Task: estimate the HSE06 on r2SCAN geometries result for an O atom (neighbours Ga at 1.83 Å (which has 4 O), In at 2.03 Å (4 O), In at 2.14 Å (6 O); 4.2 Å from the defect) at an O vacancy holding one H (charge 0; as H on metal; the missing O was bonded to 1 In and 2 Zn; nearest metals Zn at 1.7 Å, Zn at 2.0 Å, In at 2.3 Å, Zn at 3.0 Å and Zn at 3.1 Å) in amorphous InGaZnO_x (In/Ga/Zn molar ratio 1/1/2) (remark: a learned potential made the glass; this form is never the stable one in HSE06).
Answer: local s spin magnetization inside the PAW sphere 0.005 electrons and p spin population ρ_p inside the atom's PAW sphere 0.057 electrons

Q: What does LAK on r2SCAN geometries give for an O atom (neighbours Ga at 1.83 Å (which has 3 O), Ga at 1.95 Å (5 O), In at 2.23 Å (6 O); 2.86 Å from the defect) at an O vacancy (charge +1; the missing O was bonded to 2 In and 1 Ga; nearest metals Ga at 1.8 Å, In at 2.1 Å, In at 2.3 Å, In at 3.2 Å and Ga at 3.3 Å) in amorphous In-Ga oxide (In:Ga = 2:1) (remark: a learned potential made the glass; the structure isn't a minimum in HSE06; it may ionize in a larger cell; this form is never the stable one in HSE06)?
A: The local s spin magnetization inside the PAW sphere is 0.007 electrons and the p spin population ρ_p inside the atom's PAW sphere is 0.058 electrons.

Task: estimate the LAK on r2SCAN geometries result for an O atom (neighbours Ga at 1.90 Å (which has 4 O), Zn at 2.04 Å (4 O), Ga at 2.08 Å (5 O), Zn at 2.09 Å (3 O); 2.98 Å from the defect) at an O vacancy holding one H (charge 0; as H on metal; the missing O was bonded to 4 Zn; nearest metals Zn at 1.5 Å, Zn at 1.6 Å, Zn at 1.8 Å, Zn at 2.4 Å and Zn at 3.5 Å) in amorphous ternary oxide containing gallium and zinc in a mole ratio of 1 to 2 (remark: a learned potential made the glass; this form is never the stable one in HSE06).
Answer: local s spin magnetization inside the PAW sphere 0.006 electrons and p spin population ρ_p inside the atom's PAW sphere 0.046 electrons

Task: estimate the HSE06 on r2SCAN geometries result for an O atom (neighbours Ga at 2.01 Å (which has 5 O), Ga at 2.07 Å (4 O), Ga at 2.11 Å (3 O), In at 2.17 Å (6 O); 2.64 Å from the defect) at an O vacancy holding one H (charge 0; as H on metal; the missing O was bonded to 3 Ga; nearest metals Ga at 1.6 Å, Ga at 1.9 Å, Ga at 2.3 Å, In at 3.3 Å and In at 3.7 Å) in amorphous ternary oxide containing indium and gallium in a mole ratio of 1 to 2 (remark: a learned potential made the glass; it may ionize in a larger cell; this form is never the stable one in HSE06).
Answer: local s spin magnetization inside the PAW sphere 0.016 electrons and p spin population ρ_p inside the atom's PAW sphere 0.092 electrons

Q: What does DFT-r2SCAN give for an H atom (neighbours Zn at 1.65 Å (which has 2 O), Zn at 1.79 Å (3 O); nearest O at 2.67 and 2.68 Å) at an O vacancy holding one H (charge 0; as H on metal; the missing O was bonded to 1 Ga and 3 Zn; nearest metals Zn at 1.6 Å, Ga at 1.9 Å, Zn at 2.3 Å, Zn at 2.3 Å and Ga at 3.2 Å) in amorphous ternary oxide containing gallium and zinc in a mole ratio of 1 to 5 (remark: a learned potential made the glass; it may ionize in a larger cell; this form is never the stable one in HSE06)?
A: The local s spin magnetization inside the PAW sphere is 0.052 electrons.

Task: estimate the DFT-r2SCAN result for an In atom (neighbours O at 2.09, 2.11, 2.11, 2.14 and 2.21 Å; nearest metal Ga at 3.12 Å; 4.6 Å from the defect) at an O vacancy holding one H (charge 0; as H on metal; the missing O was bonded to 2 In and 1 Ga; nearest metals Ga at 1.9 Å, In at 2.3 Å, Zn at 2.7 Å, In at 2.7 Å and In at 3.6 Å) in amorphous phase of InGaZnO4 (270 K/ps quench) (remark: a learned potential made the glass; it may ionize in a larger cell; this form is never the stable one in HSE06).
Answer: local s spin magnetization inside the PAW sphere 0.004 electrons, p spin population ρ_p inside the atom's PAW sphere 0.001 electrons and spin-up minus spin-down d occupation in the atom's PAW sphere 0.000 electrons

Q: What does LAK on r2SCAN geometries give for a Zn atom (neighbours O at 1.87, 1.94 and 2.00 Å; nearest metal In at 2.96 Å; 2.36 Å from the defect) at an O vacancy with one H 2.7 Å away (charge 0; as H on metal; the missing O was bonded to 3 In; the metals nearest to the vacant site are In at 1.7 Å, Zn at 2.4 Å, In at 2.5 Å, Zn at 2.5 Å and Zn at 3.2 Å) in amorphous ternary oxide containing indium and zinc in a mole ratio of 2 to 1 (remark: a learned potential made the glass; the structure isn't a minimum in HSE06; it may ionize in a larger cell; this form is never the stable one in HSE06)?
A: The local s spin magnetization inside the PAW sphere is -0.004 electrons, the p spin population ρ_p inside the atom's PAW sphere is 0.009 electrons and the spin-up minus spin-down d occupation in the atom's PAW sphere is 0.019 electrons.

Task: estimate the DFT-r2SCAN result for an In atom (neighbours O at 2.09, 2.18, 2.19 and 2.27 Å; nearest metal Zn at 3.03 Å; 1.96 Å from the defect) with the most spin in its sphere at an O vacancy with one H 3.5 Å away (charge 0; as H on metal; the missing O was bonded to 3 In; the metals nearest to the vacant site are In at 2.0 Å, In at 2.3 Å, In at 2.5 Å, In at 2.8 Å and Zn at 3.4 Å) in amorphous InGaZnO_x (In/Ga/Zn molar ratio 5/1/6) (remark: a learned potential made the glass; it may ionize in a larger cell; this form is never the stable one in HSE06).
Answer: local s spin magnetization inside the PAW sphere 0.091 electrons, p spin population ρ_p inside the atom's PAW sphere 0.067 electrons and spin-up minus spin-down d occupation in the atom's PAW sphere 0.007 electrons

Task: estimate the HSE06 on r2SCAN geometries result for a Zn atom (neighbours O at 1.87 and 1.91 Å; H at 1.66 Å; nearest metal Zn at 2.78 Å; 1.66 Å from the defect) at an O vacancy holding one H (charge 0; as H on metal; the missing O was bonded to 1 In and 2 Zn; nearest metals Zn at 1.8 Å, Zn at 1.9 Å, In at 2.7 Å, Zn at 3.2 Å and Zn at 3.7 Å) in amorphous ternary oxide containing indium and zinc in a mole ratio of 1 to 1 (remark: a learned potential made the glass; this form is never the stable one in HSE06).
Answer: local s spin magnetization inside the PAW sphere 0.001 electrons, p spin population ρ_p inside the atom's PAW sphere 0.014 electrons and spin-up minus spin-down d occupation in the atom's PAW sphere 0.010 electrons

Q: What does HSE06 on r2SCAN geometries give for a Zn atom (neighbours O at 1.93, 1.98, 1.98 and 2.11 Å; nearest metal Zn at 3.15 Å; 4.17 Å from the defect) at interstitial H (charge 0; as H on metal; nearest metals Zn at 1.8 Å, In at 2.2 Å, In at 2.8 Å, In at 3.0 Å and Zn at 3.1 Å) in amorphous In-Zn oxide (In:Zn = 5:1) (remark: a learned potential made the glass; the structure isn't a minimum in HSE06; this form is never the stable one in HSE06)?
A: The local s spin magnetization inside the PAW sphere is -0.002 electrons, the p spin population ρ_p inside the atom's PAW sphere is 0.005 electrons and the spin-up minus spin-down d occupation in the atom's PAW sphere is 0.015 electrons.

Q: What does LAK on r2SCAN geometries give for an O atom (neighbours Ga at 1.83 Å (which has 4 O), Zn at 1.89 Å (4 O), In at 2.08 Å (3 O); 3.51 Å from the defect) at an O vacancy holding one H (charge 0; as H on metal; the missing O was bonded to 4 Zn; nearest metals Zn at 1.8 Å, Zn at 2.2 Å, Zn at 2.8 Å, Zn at 2.9 Å and In at 3.4 Å) in amorphous InGaZnO_x (In/Ga/Zn molar ratio 1/3/6) (remark: a learned potential made the glass; it may ionize in a larger cell; this form is never the stable one in HSE06)?
A: The local s spin magnetization inside the PAW sphere is 0.010 electrons and the p spin population ρ_p inside the atom's PAW sphere is 0.064 electrons.

Task: estimate the HSE06 on r2SCAN geometries result for an H atom (neighbours Ga at 1.67 Å (which has 3 O), Zn at 1.75 Å (3 O); nearest O at 2.79 and 2.94 Å) at an O vacancy holding one H (charge 0; as H on metal; the missing O was bonded to 2 Ga and 1 Zn; nearest metals Ga at 2.0 Å, Zn at 2.0 Å, Ga at 2.1 Å, Ga at 3.4 Å and Zn at 3.9 Å) in amorphous InGaZnO_x (In/Ga/Zn molar ratio 1/3/2) (remark: a learned potential made the glass; this form is never the stable one in HSE06).
Answer: local s spin magnetization inside the PAW sphere 0.011 electrons

Task: estimate the LAK on r2SCAN geometries result for a Ga atom (neighbours O at 1.79, 1.83 and 1.84 Å; nearest metal Ga at 2.75 Å; 2.03 Å from the defect) at an O vacancy holding one H (charge 0; as H on metal; the missing O was bonded to 1 In and 2 Ga; nearest metals Ga at 2.0 Å, Ga at 2.3 Å, In at 2.4 Å, In at 2.7 Å and In at 3.5 Å) in amorphous ternary oxide containing indium and gallium in a mole ratio of 1 to 1 (remark: a learned potential made the glass; this form is never the stable one in HSE06).
Answer: local s spin magnetization inside the PAW sphere 0.036 electrons, p spin population ρ_p inside the atom's PAW sphere 0.069 electrons and spin-up minus spin-down d occupation in the atom's PAW sphere 0.018 electrons

Task: estimate the LAK on r2SCAN geometries result for a Zn atom (neighbours O at 2.00, 2.01 and 2.03 Å; H at 1.62 Å; nearest metal Ga at 2.77 Å; 1.59 Å from the defect) at an O vacancy holding one H (charge 0; as H on metal; the missing O was bonded to 1 Ga and 2 Zn; nearest metals Zn at 1.6 Å, Ga at 1.9 Å, Zn at 1.9 Å, Ga at 3.3 Å and Ga at 3.4 Å) in amorphous ternary oxide containing gallium and zinc in a mole ratio of 1 to 1 (remark: a learned potential made the glass; this form is never the stable one in HSE06).
Answer: local s spin magnetization inside the PAW sphere -0.006 electrons, p spin population ρ_p inside the atom's PAW sphere 0.011 electrons and spin-up minus spin-down d occupation in the atom's PAW sphere 0.030 electrons

Q: What does DFT-r2SCAN give for a Ga atom (neighbours O at 1.84, 1.89, 1.91 and 1.94 Å; nearest metal Zn at 2.98 Å; 4.87 Å from the defect) at an O vacancy (charge +1; the missing O was bonded to 2 Ga and 1 Zn; nearest metals Ga at 1.9 Å, Zn at 2.5 Å, Zn at 2.9 Å, Ga at 3.2 Å and Ga at 3.5 Å) in amorphous ternary oxide containing gallium and zinc in a mole ratio of 2 to 1 (remark: a learned potential made the glass; this form is never the stable one in HSE06)?
A: The local s spin magnetization inside the PAW sphere is 0.003 electrons, the p spin population ρ_p inside the atom's PAW sphere is 0.003 electrons and the spin-up minus spin-down d occupation in the atom's PAW sphere is 0.001 electrons.

Q: What does LAK on r2SCAN geometries give for an In atom (neighbours O at 2.13, 2.13, 2.15, 2.19 and 2.20 Å; nearest metal Zn at 2.96 Å; 5.37 Å from the defect) at an O vacancy with one H 2.0 Å away (charge 0; as H on metal; the missing O was bonded to 4 Zn; the metals nearest to the vacant site are Zn at 1.9 Å, Zn at 1.9 Å, Zn at 2.3 Å, Zn at 2.4 Å and Zn at 3.4 Å) in amorphous In-Zn oxide (In:Zn = 1:5) (remark: a learned potential made the glass; it may ionize in a larger cell; this form is never the stable one in HSE06)?
A: The local s spin magnetization inside the PAW sphere is 0.002 electrons, the p spin population ρ_p inside the atom's PAW sphere is 0.001 electrons and the spin-up minus spin-down d occupation in the atom's PAW sphere is 0.000 electrons.

Q: What does LAK on r2SCAN geometries give for an In atom (neighbours O at 2.03, 2.07, 2.09, 2.16 and 2.49 Å; nearest metal Zn at 3.09 Å; 4.51 Å from the defect) at an O vacancy holding one H (charge 0; as H on metal; the missing O was bonded to 2 In and 2 Ga; nearest metals Ga at 2.0 Å, In at 2.1 Å, Ga at 2.2 Å, In at 2.2 Å and Zn at 3.4 Å) in amorphous InGaZnO_x (In/Ga/Zn molar ratio 2/3/1) (remark: a learned potential made the glass; it may ionize in a larger cell; this form is never the stable one in HSE06)?
A: The local s spin magnetization inside the PAW sphere is 0.008 electrons, the p spin population ρ_p inside the atom's PAW sphere is 0.004 electrons and the spin-up minus spin-down d occupation in the atom's PAW sphere is 0.000 electrons.

Q: What does DFT-r2SCAN give for a Ga atom (neighbours O at 1.85, 1.88 and 1.90 Å; H at 2.07 Å; nearest metal Ga at 2.92 Å; 1.83 Å from the defect) with the most spin in its sphere at an O vacancy holding one H (charge 0; as H on metal; the missing O was bonded to 2 Ga and 1 Zn; nearest metals Ga at 1.8 Å, Ga at 1.9 Å, Zn at 2.1 Å, Zn at 3.5 Å and In at 3.7 Å) in amorphous In-Ga-Zn oxide (In:Ga:Zn = 1:4:1) (remark: a learned potential made the glass; it may ionize in a larger cell; this form is never the stable one in HSE06)?
A: The local s spin magnetization inside the PAW sphere is 0.138 electrons, the p spin population ρ_p inside the atom's PAW sphere is 0.101 electrons and the spin-up minus spin-down d occupation in the atom's PAW sphere is 0.002 electrons.

Q: What does HSE06 on r2SCAN geometries give for an In atom (neighbours O at 2.11, 2.20, 2.20, 2.26, 2.31 and 2.34 Å; nearest metal Zn at 3.20 Å; 4.17 Å from the defect) at an O vacancy with one H 2.9 Å away (charge 0; as H on metal; the missing O was bonded to 3 In; the metals nearest to the vacant site are In at 2.1 Å, In at 2.5 Å, In at 2.6 Å, Ga at 2.7 Å and Ga at 3.1 Å) in amorphous In-Ga-Zn oxide (In:Ga:Zn = 2:1:3) (remark: a learned potential made the glass; the structure isn't a minimum in HSE06; it may ionize in a larger cell; this form is never the stable one in HSE06)?
A: The local s spin magnetization inside the PAW sphere is 0.005 electrons, the p spin population ρ_p inside the atom's PAW sphere is 0.002 electrons and the spin-up minus spin-down d occupation in the atom's PAW sphere is 0.000 electrons.

Q: What does HSE06 on r2SCAN geometries give for an O atom (neighbours Ga at 1.89 Å (which has 3 O), In at 2.12 Å (5 O), In at 2.24 Å (6 O), In at 2.61 Å (6 O); 3.39 Å from the defect) at an O vacancy with one H 2.0 Å away (charge 0; as H on metal; the missing O was bonded to 1 In, 1 Ga and 1 Zn; the metals nearest to the vacant site are Ga at 1.7 Å, In at 2.3 Å, Zn at 2.6 Å, Zn at 2.9 Å and Ga at 3.4 Å) in amorphous In-Ga-Zn oxide (In:Ga:Zn = 2:1:1) (remark: a learned potential made the glass; this form is never the stable one in HSE06)?
A: The local s spin magnetization inside the PAW sphere is 0.003 electrons and the p spin population ρ_p inside the atom's PAW sphere is 0.044 electrons.

Q: What does LAK on r2SCAN geometries give for a Zn atom (neighbours O at 1.96, 1.98, 2.01 and 2.03 Å; nearest metal Zn at 3.06 Å; 2.44 Å from the defect) at interstitial H (charge 0; as unbonded H; nearest metals Zn at 2.4 Å, Ga at 2.6 Å, Ga at 2.7 Å, Ga at 2.7 Å and Ga at 2.8 Å) in amorphous ternary oxide containing gallium and zinc in a mole ratio of 5 to 1 (remark: a learned potential made the glass; this form is never the stable one in HSE06)?
A: The local s spin magnetization inside the PAW sphere is -0.003 electrons, the p spin population ρ_p inside the atom's PAW sphere is -0.003 electrons and the spin-up minus spin-down d occupation in the atom's PAW sphere is 0.002 electrons.

Task: estimate the LAK on r2SCAN geometries result for an O atom (neighbours Zn at 1.83 Å (which has 3 O), In at 2.19 Å (6 O), In at 2.25 Å (5 O); 2.84 Å from the defect) at an O vacancy (charge +1; the missing O was bonded to 2 In, 1 Ga and 1 Zn; nearest metals Zn at 1.9 Å, Ga at 2.0 Å, In at 2.5 Å, In at 2.7 Å and Ga at 3.2 Å) in amorphous InGaZnO_x (In/Ga/Zn molar ratio 4/1/1) (remark: a learned potential made the glass; the structure isn't a minimum in HSE06; this form is never the stable one in HSE06).
Answer: local s spin magnetization inside the PAW sphere 0.003 electrons and p spin population ρ_p inside the atom's PAW sphere 0.059 electrons

Task: estimate the HSE06 on r2SCAN geometries result for a Zn atom (neighbours O at 1.94, 1.96, 2.03 and 2.19 Å; nearest metal Zn at 3.08 Å; 7.52 Å from the defect) at an O vacancy holding one H (charge 0; as H on metal; the missing O was bonded to 2 In and 2 Zn; nearest metals In at 2.0 Å, Zn at 2.1 Å, Zn at 2.3 Å, In at 2.6 Å and Zn at 2.7 Å) in amorphous ternary oxide containing indium and zinc in a mole ratio of 1 to 3 (remark: a learned potential made the glass; it may ionize in a larger cell; this form is never the stable one in HSE06).
Answer: local s spin magnetization inside the PAW sphere 0.004 electrons, p spin population ρ_p inside the atom's PAW sphere 0.003 electrons and spin-up minus spin-down d occupation in the atom's PAW sphere 0.001 electrons

Task: estimate the HSE06 on r2SCAN geometries result for an In atom (neighbours O at 2.03, 2.12, 2.20, 2.22 and 2.25 Å; nearest metal Zn at 3.14 Å; 2.03 Å from the defect) at an O vacancy with one H 2.4 Å away (charge 0; as H on metal; the missing O was bonded to 2 In, 1 Ga and 1 Zn; the metals nearest to the vacant site are In at 2.0 Å, In at 2.0 Å, In at 2.6 Å, In at 3.3 Å and Ga at 3.5 Å) in amorphous In-Ga-Zn oxide (In:Ga:Zn = 5:1:3) (remark: a learned potential made the glass; the structure isn't a minimum in HSE06; it may ionize in a larger cell; this form is never the stable one in HSE06).
Answer: local s spin magnetization inside the PAW sphere 0.036 electrons, p spin population ρ_p inside the atom's PAW sphere 0.027 electrons and spin-up minus spin-down d occupation in the atom's PAW sphere 0.010 electrons

Q: What does DFT-r2SCAN give for a Zn atom (neighbours O at 1.93, 1.93 and 2.08 Å; nearest metal Ga at 2.81 Å; 2.14 Å from the defect) at an O vacancy with one H 2.0 Å away (charge 0; as H on metal; the missing O was bonded to 2 Ga and 1 Zn; the metals nearest to the vacant site are Ga at 1.6 Å, Zn at 2.1 Å, Ga at 2.3 Å, Ga at 3.1 Å and Zn at 3.1 Å) in amorphous InGaZnO_x (In/Ga/Zn molar ratio 1/2/1) (remark: a learned potential made the glass; this form is never the stable one in HSE06)?
A: The local s spin magnetization inside the PAW sphere is 0.050 electrons, the p spin population ρ_p inside the atom's PAW sphere is 0.052 electrons and the spin-up minus spin-down d occupation in the atom's PAW sphere is 0.012 electrons.